Calculated properties

AlGaSb2 (R3m) (at 4 GPa) was studied in r2SCAN meta-GGA, where its computed band gap equals 0.9 eV. Within DD-r2SCANH, RbICl2 (P6_3/mmc) is found to have a computed band gap of 5.5 eV. Within HSE12+SOC, PbCdAg2S2Se2 (Fmm2) (+2.4% shear deformation between [100] and [010]) (remark: doubtful) is found to have a computed band gap of 0.5 eV. In2Al2AsSb3 (P-4m2) (on the lattice of In2Al2PSb3) was studied in HSE06 hybrid DFT, where its computed band gap equals 1.1 eV. Within DD-r2SCANH, epsilon-Bi2O3 is found to have a computed band gap of 3.9 eV. Measurements on Bi2O3 (tetragonal) find a band gap of 2.78 eV. Within B3LYP, Pb2HfZrO6 (R3) is found to have a computed band gap of 4.4 eV. Within OFR2, InCu2LaO4 (P-3m1) (under biaxial strain of +3% in the (0001) plane) is found to have a computed band gap of 0.2 eV. Within SCAN0, hawleyite (CdS) (+2.25% shear deformation between [001] and [110]) is found to have a computed band gap of 2.9 eV. In the lab, unstrained CdS (sphalerite, F-43m) shows a band gap of 2.4 eV. Cu2GeS2Te (Imm2) was studied in HSE06 hybrid DFT, where its computed band gap equals 1.1 eV. Mn2MgSe2Te (Imm2) was studied in HSE06 hybrid DFT (remark: not the ground state), where its computed band gap equals 2.1 eV. Within r2SCAN meta-GGA, Al3In5P5As3 (P3m1) is found to have a computed band gap of 1.2 eV. Within evGW0@r2SCAN, GaMnInF6 (P312) (+3% (0001) biaxial strain, out-of-plane dimension fixed) is found to have a computed band gap of 7.0 eV. Within HISS, ZnMg3Ge4As8 (P1) is found to have a computed band gap of 1.7 eV. Within BEEF-vdW, Pt2FeTi (Fmmm) is found to have a computed band gap of 0.0 eV. Within rSCAN, Cs2P2SO5 (Imm2) (under biaxial strain of -2% in the (001) plane) is found to have a computed band gap of 4.7 eV. Within HSE06 hybrid DFT, NiNb2 (C2/m) is found to have a computed band gap of 0.0 eV. CdZn2S2Se (Cmc2_1) was studied in DFT (PBEsol), where its computed band gap equals 1.4 eV. Al2Ga5As4Sb3 (R3m) (under biaxial strain of -0.5% in the (10-10) plane) was studied in DFT (PBEsol), where its computed band gap equals 0.0 eV. Ti2HfSiO8 (Imm2) was studied in HSE06 hybrid DFT, where its computed band gap equals 3.4 eV. Within DD-r2SCANH, Mg2GeO4 (Fd-3m) (ε_[001] = +1.2%, uniaxial) is found to have a computed band gap of 6.8 eV. In experiments on Mg2GeO4 (spinel, Fd-3m), the optical gap is 5.1 eV (film, spectroscopic ellipsometry). Within DFT (PBEsol), LaCsS2 (R3m) is found to have a computed band gap of 2.5 eV. Within PBEsol0+SOC, NbSc2LiO6 (R3) is found to have a computed band gap of 6.3 eV. VZr3C2N2 (R-3m) was studied in HSE06 hybrid DFT (remark: not the ground state; doubtful), where its computed band gap equals 0.0 eV. HfLaGe (Fmmm) was studied in optB88-vdW, where its computed band gap equals 0.0 eV.